Calculated properties

Calculations on half-Heusler YPtSb with r2SCAN + spin-orbit coupling (remark: The undoped crystal's own electrons and holes change the coefficient by 10 μV/K or more up to 10¹⁸ per cm³ at 600 K and up to 10¹⁹ at 900 K, and the second set's often at heavier doping and lower temperature too. Those values hang on the gap, and on giving electrons and holes the same relaxation time. HSE06 gives these bands a gap of 0.58 eV) yield a relaxation-time-normalized electrical conductivity of the undoped crystal at room temperature of 0.0052 ×10¹⁸ per Ω m s, a relaxation-time-normalized electrical conductivity of the undoped crystal at 600 K of 0.15 ×10¹⁸ per Ω m s and a relaxation-time-normalized electrical conductivity of the undoped crystal at 900 K of 0.89 ×10¹⁸ per Ω m s.

Calculations on SrMg2N2 in P-3m1 with DFT-r2SCAN yield an ion-clamped dielectric constant of 5.35, a lattice contribution to the static dielectric constant of 10.6, a real part of the refractive index of 2.31, a birefringence δ of 0.081, an electronic zero-frequency reflectivity R(0) of 0.157 and an electronic polarisability of 10.1 Å³ per formula unit.

Calculations on the copper 2p core state in D03 Cu₃Al (reference: copper, in space group 225) with DFT-r2SCAN yield a core-electron binding energy (CEBE) measured from the Fermi level of 933.39 eV, a XPS chemical shift of 0.69 eV, a core-level shift in the initial-state approximation of 0.58 eV and a screening contribution to ΔE_B of 0.11 eV.

Calculations on the rubidium tantalum tungsten oxide RbTaWO₆ in Ima2, #46 (for T = 300 K) with DFT-r2SCAN yield an ω at 50% κ_ph accumulation (100 nm grains) of 88 cm⁻¹ and an ω at 90% κ_ph accumulation (100 nm grains) of 328 cm⁻¹.

With DFT-r2SCAN, we obtain for Ba3AgSbO6 in R-3c an average on-site IFC (Ag) of 58 N/m, an average on-site IFC (Ba) of 105 N/m, an average on-site IFC (Sb) of 525 N/m and an average on-site IFC (O) of 140 N/m.

Calculations on the calcium platinum oxide Ca₃PtO₆ in R3̄, #148 with DFT-r2SCAN (remark: without LO-TO splitting) yield a top zone-centre optical mode of 674 cm⁻¹.

With HSE06 + spin-orbit coupling, we obtain for conduction electrons in Cu₃AsSeS₃ in Cm, #8 a thermopower at 600 K for a doping level of 1e+18 cm⁻³ of -209 uV/K, a thermopower at 600 K for a doping level of 1e+19 cm⁻³ of -292 uV/K, a thermopower at 600 K for a doping level of 1e+20 cm⁻³ of -149 uV/K and a thermopower at 600 K for a doping level of 1e+21 cm⁻³ of -58 uV/K.

Calculations on hexagonal diamond Si in P6₃/mmc, #194 with HSE06 + spin-orbit coupling yield a 600 K thermoelectric power (TEP) without doping of -254 uV/K and a 900 K thermoelectric power (TEP) without doping of -199 uV/K.

With r2SCAN+U, we obtain for the magnesium manganese oxide MgMnO₂ in R3̄m, #166 (for T = 300 K) a third-order force as a percentage of the second-order force for classical thermal displacements of 15, a percent of heat-carrying phonon scattering due to four-phonon processes of 8 and a percentage of lattice thermal conductivity from wave-like tunnelling of 3.

Calculations on La₂Te₄O₁₁ in C2/c, #15 (for T = 300 K) with DFT-r2SCAN yield a frequency ω at which the normalized cumulative κ_L reaches 50% of 37 cm⁻¹ and a frequency ω at which the normalized cumulative κ_L reaches 90% of 172 cm⁻¹.

With DFT-r2SCAN, we obtain for La₂O₂Se in P3̄m1, #164 a highest lattice vibrational frequency of 525 cm⁻¹, a maximum ω_LO(Γ) of 524 cm⁻¹, a phonon band center of 215 cm⁻¹, a Debye temperature θ_D from the average phonon frequency of 413 K, a largest gap in the phonon spectrum of 0 cm⁻¹ and a vibrational zero-point energy of 40.0 meV/atom.

Calculations on electrons in AgAuTe in C2/m with HSE06 + spin-orbit coupling yield a thermopower at 600 K for a doping level of 1e+18 cm⁻³ of 11 uV/K, a thermopower at 600 K for a doping level of 1e+19 cm⁻³ of 11 uV/K, a thermopower at 600 K for a doping level of 1e+20 cm⁻³ of 9 uV/K and a thermopower at 600 K for a doping level of 1e+21 cm⁻³ of -18 uV/K.

With DFT-r2SCAN, we obtain for Ti₂AlN MAX phase a thermal pressure coefficient along the a axis at room temperature of 3.7 MPa/K, a compressive thermal stress along b per unit temperature rise in a fixed cell at room temperature of 3.7 MPa/K and a thermal pressure coefficient along the c axis at room temperature of 3.2 MPa/K.

With r2SCAN+rVV10, we obtain for ordered ZrSe₁.₅S₁.₅ in Pm, #6 a highest lattice vibrational frequency of 532 cm⁻¹, a maximum ω_LO(Γ) of 530 cm⁻¹, a phonon band center of 198 cm⁻¹, a Debye temperature θ_D from the average phonon frequency of 380 K, a largest gap in the phonon spectrum of 116 cm⁻¹ and a vibrational zero-point energy of 36.8 meV/atom.

Calculations on p-type conduction in rhodium indium tin selenide Rh₃InSnSe₂ in R3̄m, #166 with r2SCAN + spin-orbit coupling (remark: The undoped crystal's own electrons and holes change the coefficient by 10 μV/K or more up to 10²⁰ per cm³ at 300 K, up to 10²¹ at 600 K and up to 10²¹ at 900 K, and the second set's often at heavier doping and lower temperature too. Those values, of which some even have their sign reversed, hang on the overlap, and on giving electrons and holes the same relaxation time. r2SCAN can close a real gap. HSE06 gives these bands no gap) yield a thermopower at 600 K for a doping level of 1e+18 cm⁻³ of -17 uV/K, a thermopower at 600 K for a doping level of 1e+19 cm⁻³ of -16 uV/K, a thermopower at 600 K for a doping level of 1e+20 cm⁻³ of -13 uV/K and a thermopower at 600 K for a doping level of 1e+21 cm⁻³ of 30 uV/K.

Calculations on Y₄Sb₃Te in Pmmm, #47 with PBEsol + spin-orbit coupling yield a ħω_p,a of 3.6 eV, a b-axis plasma energy of 3.6 eV and an ω_p (E ∥ c) of 3.5 eV.

Calculations on GeSi2S6 in C2/c with DFT-r2SCAN yield an average on-site IFC (Ge) of 250 N/m, an average on-site IFC (Si) of 295 N/m and an average on-site IFC (S) of 164 N/m.

With DFT-HSE06, we obtain for conduction electrons in double perovskite Ba₂SmSbO₆ a thermopower at 900 K for a doping level of 1e+18 cm⁻³ of -541 uV/K, a thermopower at 900 K for a doping level of 1e+19 cm⁻³ of -346 uV/K, a thermopower at 900 K for a doping level of 1e+20 cm⁻³ of -187 uV/K and a thermopower at 900 K for a doping level of 1e+21 cm⁻³ of -110 uV/K.

With PBEsol + spin-orbit coupling, we obtain for SrAu₂Ga₂ intermetallic in P4/nmm, #129 a Δ_SC of 0.23 meV, a relative variation of the superconducting energy gap Δ of 31 %, a superconducting London penetration depth of 54 nm, a coherence length in the superconducting state of 350 nm, a phonon-enhanced Sommerfeld coefficient of 8.5 mJ/(K² mol of formula units) and a N(E_F) for both spins of 0.43 per eV per atom.

With r2SCAN+rVV10, we obtain for spinel MgSc₂Te₄ (for T = 300 K) a κ_ph of 3.9 W/m-K, a lattice thermal conductivity without isotope scattering of 3.9 W/m-K, a polycrystalline lattice thermal conductivity (100 nm grain size) of 2.1 W/m-K, a phononic thermal diffusivity of 3.1 mm²/s, a volumetric heat capacity at constant volume of 1.26 MJ/(m³ K) and a specific-heat-weighted anharmonic phonon linewidth in percent of frequency of 1.4.

Calculations on the barium gallium oxide BaGa₂O₄ in P6₃22, #182 with DFT-HSE06 yield an ion-clamped dielectric constant of 3.06, a real part of the refractive index of 1.75, a birefringence δ of 0.012, an electronic zero-frequency reflectivity R(0) of 0.074 and an electronic polarisability of 10.8 Å³ per formula unit.

Calculations on GeVO₄ in I4₁md, #109 (for T = 300 K) with r2SCAN+U yield an ω at 50% κ_ph accumulation (100 nm grains) of 155 cm⁻¹ and an ω at 90% κ_ph accumulation (100 nm grains) of 337 cm⁻¹.

With DFT-r2SCAN, we obtain for CaZr2TeO8 in Cmmm (at 300 K) an ω at 50% κ_ph accumulation (100 nm grains) of 103 cm⁻¹ and an ω at 90% κ_ph accumulation (100 nm grains) of 287 cm⁻¹.

Calculations on NiAs₂O₄ in P4₂/mbc, #135 (for T = 600 K) with r2SCAN+U yield an ω at 50% κ_ph accumulation (100 nm grains) of 62 cm⁻¹ and an ω at 90% κ_ph accumulation (100 nm grains) of 277 cm⁻¹.